Q: What does HSE06 give for Al₈Cu₃Ni [Pm3̄m, no. 221] (remark: without LO-TO splitting)?
A: The top zone-centre optical mode is 327 cm^-1.